crystal, case, functional, remark, calculated mean energy of the third-lowest minority-spin impurity band in the gap (above the valence band edge) [eV], calculated bottom of the third-lowest minority-spin impurity band in the gap (above the valence band edge) [eV], calculated top of the third-lowest minority-spin impurity band in the gap (above the valence band edge) [eV], filling of the third-lowest minority-spin impurity band in the gap [%], share on Tl of the third-lowest minority-spin impurity band in the gap [%], share on Tl's neighbors of the third-lowest minority-spin impurity band in the gap [%]
4H polytype of SiC (P6₃mc) with thallium substituted for 2.78% of its carbon atoms (1.3×10²¹ dopants per cm³), "neutral dopants periodically arranged on hexagonal sites (4 Si neighbors, symmetry 3m), undoped lattice constants from r2SCAN, SOC omitted", TASK on r2SCAN geometries, "not checked against measurements; another form is close in energy, and other methods may prefer it", 2.28, 1.86, 2.59, 39, 31, 24